Relaxed structures from a DFT study of Hf on Si's site at the Lomer edge dislocation in Si (Fd-3m)

They can include metastable forms and reference structures, such as a clean host or a free molecule. Learned potentials proposed many of the starting structures, and made any amorphous part.

The defect in the dipole's cell (HfSi559), relaxed in r2SCAN:
560
Lattice="19.118 -19.3038 -1.9265 19.1181 19.3038 1.9234 0 0 15.3992" pbc="T T T"
Si 19.191 -17.25 -0.002
Si 21.21 -15.868 -0.003
Si 17.382 -15.842 -0.002
Si 15.896 -11.678 0
Si 19.627 -11.74 -0.003
Si 23.468 -11.732 -0.004
Si 12.127 -11.555 -0.001
Si 25.448 -10.367 -0.004
Si 14.052 -10.293 -0.002
Si 17.785 -10.316 -0.001
Si 21.551 -10.344 -0.004
Si 8.274 -6.475 -0.003
Si 12.114 -6.474 -0.004
Si 15.828 -6.307 -0.005
Si 19.534 -6.189 -0.004
Si 23.404 -6.155 -0.007
Si 27.354 -6.027 -0.004
Si 31.274 -6.031 -0.004
Si 10.194 -5.239 -0.002
Si 6.49 -5.025 -0.002
Si 13.897 -5.024 -0.003
Si 17.58 -4.813 -0.004
Si 21.399 -4.801 -0.005
Si 25.297 -4.723 -0.009
Si 33.332 -4.731 -0.006
Si 29.316 -4.565 -0.004
Si 9 -1.245 -0.001
Si 11.382 -1.245 -0.001
Si 5.403 -0.766 -0.001
Si 14.976 -0.765 -0.002
Si 1.529 -0.708 -0.002
Si 18.851 -0.706 -0.002
Si 22.728 -0.66 0.002
Si 35.884 -0.655 -0.007
Si 26.701 -0.485 0.012
Si 31.933 -0.506 -0.008
Si 18.848 -18.595 1.924
Si 17.581 -14.485 1.923
Si 21.394 -14.496 1.922
Si 19.532 -13.106 1.923
Si 23.395 -13.135 1.922
Si 15.832 -12.988 1.927
Si 10.191 -9.016 1.921
Si 14.054 -9.003 1.919
Si 17.786 -8.979 1.922
Si 21.554 -8.951 1.92
Si 25.45 -8.931 1.921
Si 29.312 -8.924 1.921
Si 12.124 -7.75 1.921
Si 8.263 -7.748 1.922
Si 15.898 -7.617 1.921
Si 19.63 -7.557 1.921
Si 23.473 -7.562 1.918
Si 27.376 -7.479 1.92
Si 10.192 -3.995 1.924
Si 6.581 -3.724 1.923
Si 13.803 -3.724 1.923
Si 17.39 -3.458 1.922
Si 21.22 -3.433 1.921
Si 25.174 -3.333 1.919
Si 33.453 -3.329 1.916
Si 29.319 -3.116 1.929
Si 8.503 -2.48 1.923
Si 11.881 -2.48 1.924
Si 4.983 -2.101 1.924
Si 15.4 -2.099 1.923
Si 19.2 -2.051 1.922
Si 23.063 -2.02 1.922
Si 35.561 -2.013 1.918
Si 27.084 -1.9 1.919
Si 31.554 -1.879 1.915
Si 7.935 1.894 1.924
Si 12.447 1.894 1.924
Si 3.933 2.02 1.924
Si 16.448 2.022 1.923
Si 20.306 2.056 1.922
Si 24.086 2.092 1.924
Si 34.51 2.104 1.923
Si 31.001 2.482 1.941
Si 10.191 3.11 1.923
Si 6.04 3.342 1.923
Si 14.341 3.342 1.924
Si 18.289 3.437 1.924
Si 22.111 3.467 1.925
Si 25.686 3.711 1.942
Si 32.919 3.734 1.927
Si 8.256 7.484 1.923
Si 12.13 7.484 1.924
Si 16.037 7.571 1.924
Si 19.875 7.568 1.927
Si 23.618 7.617 1.922
Si 27.405 7.702 1.904
Si 10.193 8.929 1.923
Si 14.057 8.936 1.923
Si 17.952 8.961 1.925
Si 21.726 8.981 1.921
Si 25.48 8.978 1.909
Si 29.312 9.004 1.919
Si 23.684 12.987 1.917
Si 16.106 13.143 1.922
Si 19.974 13.11 1.922
Si 18.109 14.5 1.922
Si 21.93 14.482 1.921
Si 27.621 2.498 1.965
Si 29.315 3.998 2.044
Si 19.198 -17.251 3.848
Si 21.215 -15.867 3.848
Si 17.39 -15.842 3.848
Si 15.901 -11.673 3.849
Si 19.631 -11.737 3.847
Si 23.469 -11.732 3.847
Si 12.142 -11.533 3.849
Si 25.449 -10.367 3.846
Si 10.195 -10.29 3.849
Si 14.064 -10.276 3.849
Si 17.789 -10.313 3.848
Si 21.554 -10.342 3.846
Si 8.271 -6.476 3.849
Si 12.111 -6.478 3.849
Si 15.826 -6.308 3.848
Si 19.532 -6.192 3.847
Si 23.399 -6.163 3.845
Si 27.352 -6.034 3.847
Si 31.277 -6.038 3.849
Si 10.192 -5.241 3.849
Si 6.489 -5.026 3.849
Si 13.895 -5.027 3.848
Si 17.579 -4.813 3.847
Si 21.396 -4.804 3.846
Si 25.291 -4.735 3.843
Si 33.333 -4.733 3.842
Si 29.318 -4.578 3.849
Si 9.001 -1.247 3.849
Si 11.383 -1.246 3.849
Si 5.408 -0.768 3.849
Si 14.975 -0.766 3.848
Si 1.539 -0.713 3.849
Si 18.849 -0.709 3.847
Si 22.723 -0.669 3.847
Si 35.901 -0.666 3.847
Si 26.667 -0.56 3.846
Si 31.964 -0.552 3.85
Si 7.543 0.543 3.849
Si 12.84 0.544 3.848
Si 3.601 0.666 3.849
Si 16.783 0.668 3.848
Si 20.659 0.711 3.846
Si 24.533 0.759 3.847
Si 34.094 0.767 3.847
Si 10.192 4.572 3.848
Si 6.168 4.74 3.848
Si 14.216 4.74 3.849
Si 18.11 4.808 3.848
Si 8.23 6.036 3.848
Si 12.154 6.036 3.849
Si 16.109 6.168 3.848
Si 21.725 10.319 3.846
Si 25.468 10.278 3.834
Si 14.057 10.371 3.848
Si 17.952 10.352 3.849
Si 16.034 11.74 3.847
Si 19.879 11.741 3.847
Si 23.622 11.669 3.839
Si 12.131 11.823 3.848
Si 22.116 15.838 3.847
Si 18.285 15.873 3.846
Si 20.306 17.248 3.847
Si 28.126 1.226 3.857
Si 30.507 1.233 3.853
Si 21.924 4.819 3.851
Si 25.606 5.025 3.856
Si 33.024 5.03 3.852
Si 29.326 5.267 3.915
Si 19.972 6.199 3.851
Si 23.678 6.311 3.851
Si 27.392 6.47 3.858
Si 31.25 6.488 3.857
Si 18.847 -18.595 5.773
Si 17.581 -14.485 5.773
Si 21.394 -14.496 5.773
Si 19.532 -13.105 5.773
Si 23.395 -13.135 5.772
Si 15.832 -12.988 5.771
Si 10.19 -9.016 5.778
Si 14.054 -9.003 5.778
Si 17.786 -8.979 5.774
Si 21.553 -8.952 5.773
Si 25.45 -8.933 5.772
Si 29.312 -8.926 5.772
Si 12.124 -7.75 5.777
Si 8.262 -7.748 5.776
Si 15.897 -7.617 5.776
Si 19.63 -7.558 5.773
Si 23.471 -7.565 5.772
Si 27.375 -7.481 5.772
Si 10.193 -3.995 5.774
Si 6.582 -3.725 5.775
Si 13.803 -3.724 5.773
Si 17.389 -3.458 5.773
Si 21.215 -3.435 5.772
Si 25.162 -3.344 5.772
Si 33.463 -3.344 5.773
Si 29.314 -3.116 5.772
Si 8.504 -2.48 5.774
Si 11.881 -2.48 5.774
Si 4.985 -2.102 5.775
Si 15.4 -2.1 5.773
Si 19.198 -2.052 5.773
Si 23.056 -2.022 5.772
Si 35.567 -2.02 5.772
Si 27.056 -1.901 5.772
Si 31.568 -1.901 5.773
Si 7.937 1.894 5.774
Si 12.447 1.894 5.773
Si 3.936 2.02 5.774
Si 16.449 2.021 5.773
Si 20.308 2.053 5.773
Si 24.105 2.092 5.772
Si 34.521 2.1 5.772
Si 27.623 2.469 5.772
Si 31.011 2.468 5.773
Si 10.192 3.11 5.774
Si 6.042 3.342 5.774
Si 14.342 3.342 5.774
Si 18.29 3.437 5.773
Si 22.117 3.459 5.773
Si 25.702 3.714 5.773
Si 32.926 3.724 5.773
Si 29.319 3.972 5.774
Si 8.257 7.484 5.773
Si 12.129 7.485 5.773
Si 16.035 7.571 5.773
Si 19.874 7.568 5.773
Si 23.61 7.628 5.773
Si 27.374 7.762 5.773
Si 10.193 8.929 5.773
Si 14.057 8.935 5.773
Si 17.95 8.962 5.774
Si 21.72 8.987 5.773
Si 25.451 9.017 5.773
Si 23.689 12.979 5.772
Si 16.107 13.143 5.771
Si 19.975 13.108 5.772
Si 18.111 14.5 5.771
Si 21.934 14.477 5.772
Si 29.326 5.266 7.633
Si 19.191 -17.25 7.698
Si 21.21 -15.867 7.698
Si 17.382 -15.842 7.698
Si 15.896 -11.678 7.698
Si 19.627 -11.739 7.699
Si 23.468 -11.733 7.698
Si 12.127 -11.556 7.699
Si 25.448 -10.367 7.698
Si 14.052 -10.293 7.7
Si 17.784 -10.316 7.698
Si 21.551 -10.343 7.699
Si 8.273 -6.474 7.702
Si 12.114 -6.474 7.701
Si 15.827 -6.307 7.702
Si 19.532 -6.191 7.698
Si 23.399 -6.163 7.698
Si 27.352 -6.034 7.697
Si 31.277 -6.038 7.695
Si 10.193 -5.239 7.7
Si 6.49 -5.025 7.701
Si 13.897 -5.024 7.7
Si 17.58 -4.813 7.7
Si 21.397 -4.804 7.698
Si 25.291 -4.735 7.7
Si 33.333 -4.733 7.703
Si 29.318 -4.577 7.695
Si 9.001 -1.246 7.698
Si 11.383 -1.246 7.699
Si 5.408 -0.768 7.7
Si 14.975 -0.766 7.698
Si 1.539 -0.713 7.699
Si 18.849 -0.708 7.698
Si 22.723 -0.669 7.697
Si 35.901 -0.666 7.697
Si 26.667 -0.56 7.699
Si 31.964 -0.552 7.695
Si 7.543 0.543 7.699
Si 12.84 0.544 7.698
Si 3.601 0.667 7.699
Si 16.783 0.668 7.698
Si 20.659 0.711 7.698
Si 24.533 0.759 7.698
Si 34.094 0.768 7.696
Si 28.126 1.226 7.687
Si 30.507 1.233 7.693
Si 10.192 4.572 7.699
Si 6.168 4.741 7.699
Si 14.216 4.741 7.698
Si 18.11 4.808 7.698
Si 21.923 4.82 7.695
Si 25.606 5.025 7.69
Si 33.024 5.03 7.693
Si 8.23 6.036 7.699
Si 12.154 6.036 7.698
Si 16.108 6.168 7.698
Si 19.972 6.199 7.696
Si 23.678 6.311 7.694
Si 27.392 6.47 7.688
Si 31.25 6.488 7.688
Si 21.725 10.32 7.7
Si 25.467 10.279 7.712
Si 14.059 10.368 7.699
Si 17.951 10.354 7.698
Si 16.033 11.742 7.698
Si 19.878 11.743 7.7
Si 23.621 11.671 7.706
Si 12.135 11.817 7.699
Si 22.119 15.836 7.698
Si 18.29 15.868 7.698
Si 20.31 17.246 7.698
Si 29.314 3.996 9.503
Si 18.832 -18.592 9.624
Si 17.576 -14.489 9.625
Si 21.39 -14.497 9.624
Si 19.528 -13.108 9.624
Si 23.392 -13.136 9.623
Si 15.835 -12.988 9.623
Si 10.194 -9.019 9.627
Si 14.05 -9.013 9.627
Si 17.785 -8.981 9.623
Si 21.554 -8.951 9.624
Si 25.45 -8.931 9.623
Si 29.312 -8.924 9.623
Si 8.266 -7.752 9.626
Si 12.126 -7.752 9.625
Si 15.893 -7.623 9.625
Si 19.629 -7.558 9.623
Si 23.472 -7.562 9.625
Si 27.376 -7.479 9.624
Si 10.192 -3.993 9.625
Si 6.581 -3.722 9.625
Si 13.804 -3.722 9.624
Si 17.391 -3.456 9.624
Si 21.22 -3.433 9.623
Si 25.173 -3.333 9.624
Si 33.453 -3.329 9.629
Si 29.319 -3.116 9.615
Si 8.503 -2.478 9.624
Si 11.881 -2.478 9.624
Si 4.983 -2.1 9.625
Si 15.401 -2.098 9.623
Si 19.201 -2.05 9.624
Si 23.063 -2.02 9.622
Si 35.56 -2.012 9.626
Si 27.083 -1.9 9.625
Si 31.554 -1.879 9.63
Si 7.935 1.894 9.624
Si 12.447 1.895 9.623
Si 3.933 2.021 9.624
Si 16.448 2.022 9.623
Si 20.306 2.056 9.623
Si 24.085 2.092 9.62
Si 34.509 2.104 9.621
Si 27.62 2.497 9.581
Si 31 2.481 9.606
Si 10.191 3.111 9.624
Si 6.04 3.342 9.624
Si 14.341 3.343 9.623
Si 18.289 3.438 9.622
Si 22.111 3.468 9.62
Si 25.686 3.711 9.604
Si 32.918 3.734 9.618
Si 8.256 7.484 9.624
Si 12.13 7.485 9.624
Si 16.037 7.57 9.624
Si 19.875 7.569 9.619
Si 23.618 7.618 9.623
Si 27.404 7.703 9.642
Si 10.193 8.928 9.624
Si 14.058 8.935 9.624
Si 17.952 8.963 9.621
Si 21.726 8.982 9.624
Si 25.479 8.979 9.636
Si 29.312 9.004 9.626
Si 23.684 12.987 9.629
Si 16.107 13.142 9.627
Si 19.974 13.11 9.625
Si 18.109 14.501 9.626
Si 21.929 14.482 9.626
Si 19.14 -17.241 11.548
Si 21.181 -15.867 11.547
Si 17.311 -15.838 11.548
Si 15.898 -11.679 11.548
Si 19.628 -11.739 11.548
Si 23.468 -11.732 11.547
Si 12.12 -11.575 11.549
Si 25.448 -10.367 11.547
Si 14.045 -10.305 11.548
Si 17.785 -10.316 11.548
Si 21.551 -10.344 11.547
Si 8.274 -6.474 11.549
Si 12.114 -6.474 11.548
Si 15.827 -6.308 11.548
Si 19.534 -6.19 11.548
Si 27.353 -6.028 11.548
Si 31.274 -6.031 11.548
Si 10.194 -5.239 11.549
Si 6.49 -5.025 11.549
Si 13.897 -5.024 11.548
Si 17.58 -4.814 11.548
Si 21.399 -4.801 11.549
Si 29.315 -4.565 11.548
Si 9 -1.243 11.549
Si 11.382 -1.244 11.549
Si 5.403 -0.765 11.55
Si 14.976 -0.764 11.548
Si 18.852 -0.705 11.548
Si 22.727 -0.66 11.542
Si 26.7 -0.486 11.532
Si 7.539 0.544 11.549
Si 12.84 0.545 11.549
Si 3.594 0.667 11.549
Si 16.784 0.67 11.547
Si 20.661 0.716 11.549
Si 24.547 0.764 11.537
Si 34.069 0.777 11.548
Si 28.171 1.338 11.527
Si 10.191 4.572 11.549
Si 6.166 4.74 11.549
Si 14.218 4.741 11.548
Si 18.115 4.808 11.548
Si 21.925 4.825 11.544
Si 25.629 5.016 11.526
Si 33.031 5.027 11.55
Si 29.432 5.097 11.467
Si 8.229 6.036 11.549
Si 12.155 6.036 11.548
Si 16.112 6.168 11.549
Si 19.976 6.204 11.542
Si 31.252 6.467 11.543
Si 17.954 10.35 11.549
Si 21.726 10.318 11.548
Si 14.057 10.371 11.549
Si 19.88 11.741 11.549
Si 12.131 11.823 11.549
Si 23.404 -6.156 11.55
Si 25.296 -4.724 11.552
Si 33.332 -4.731 11.55
Si 1.528 -0.706 11.551
Si 35.883 -0.654 11.551
Si 31.933 -0.506 11.553
Si 30.527 1.339 11.589
Si 23.689 6.309 11.552
Si 27.49 6.388 11.561
Si 25.471 10.274 11.554
Si 16.036 11.738 11.551
Si 23.624 11.666 11.551
Si 22.114 15.842 11.55
Si 18.284 15.874 11.551
Si 20.304 17.251 11.55
Si 18.833 -18.593 13.472
Si 17.576 -14.489 13.471
Si 21.39 -14.498 13.471
Si 19.528 -13.109 13.471
Si 23.392 -13.136 13.471
Si 15.835 -12.988 13.474
Si 10.194 -9.019 13.471
Si 14.05 -9.013 13.47
Si 17.785 -8.981 13.473
Si 21.554 -8.951 13.472
Si 25.451 -8.93 13.471
Si 29.312 -8.924 13.472
Si 8.266 -7.752 13.472
Si 12.126 -7.752 13.472
Si 15.893 -7.623 13.471
Si 19.629 -7.558 13.472
Si 23.472 -7.563 13.471
Si 27.377 -7.478 13.472
Si 10.193 -3.993 13.473
Si 6.581 -3.723 13.473
Si 13.804 -3.721 13.473
Si 17.392 -3.455 13.471
Si 21.223 -3.428 13.472
Si 25.184 -3.31 13.471
Si 33.451 -3.326 13.472
Si 29.315 -3.096 13.472
Si 8.503 -2.478 13.473
Si 11.881 -2.478 13.473
Si 4.982 -2.101 13.474
Si 15.402 -2.098 13.472
Si 19.202 -2.049 13.472
Si 23.063 -2.009 13.472
Si 35.56 -2.015 13.471
Si 31.557 -1.87 13.472
Si 27.079 -1.843 13.471
Si 26.89 1.718 13.474
Si 7.927 1.895 13.474
Si 12.443 1.895 13.473
Si 3.912 2.023 13.474
Si 16.444 2.022 13.473
Si 20.294 2.057 13.473
Si 24.061 2.067 13.471
Si 34.389 2.132 13.472
Si 30.667 2.73 13.473
Si 10.187 3.111 13.473
Si 6.028 3.343 13.473
Si 14.338 3.342 13.473
Si 18.284 3.437 13.473
Si 22.084 3.485 13.472
Si 25.611 3.736 13.473
Si 32.755 3.75 13.472
Hf 28.329 3.972 13.474
Si 8.256 7.484 13.473
Si 12.13 7.484 13.473
Si 16.038 7.57 13.473
Si 19.88 7.563 13.473
Si 23.619 7.623 13.472
Si 27.41 7.692 13.472
Si 10.194 8.928 13.474
Si 14.058 8.936 13.473
Si 17.955 8.958 13.474
Si 21.725 8.982 13.473
Si 25.485 8.975 13.473
Si 29.315 8.998 13.472
Si 23.685 12.986 13.473
Si 16.107 13.143 13.475
Si 19.974 13.109 13.474
Si 18.109 14.5 13.474
Si 21.93 14.481 13.473
Si 7.54 0.543 15.398
Si 12.839 0.544 15.398
Si 3.594 0.667 15.399
Si 16.784 0.669 15.397
Si 20.661 0.716 15.395
Si 24.548 0.764 15.406
Si 34.069 0.776 15.395
Si 28.174 1.339 15.419
Si 30.529 1.339 15.358
Si 10.191 4.572 15.398
Si 6.166 4.74 15.398
Si 14.218 4.741 15.398
Si 18.115 4.808 15.398
Si 21.926 4.824 15.4
Si 25.629 5.016 15.419
Si 33.031 5.027 15.395
Si 8.229 6.036 15.398
Si 12.155 6.036 15.398
Si 16.111 6.168 15.398
Si 19.977 6.203 15.404
Si 23.689 6.309 15.393
Si 27.49 6.388 15.384
Si 31.252 6.468 15.402
Si 17.954 10.35 15.398
Si 21.726 10.318 15.397
Si 25.471 10.274 15.391
Si 14.057 10.371 15.398
Si 16.036 11.738 15.398
Si 19.88 11.741 15.398
Si 23.624 11.666 15.394
Si 12.131 11.824 15.398
Si 22.114 15.841 15.397
Si 18.284 15.873 15.398
Si 20.304 17.249 15.397
Si 29.433 5.097 15.479
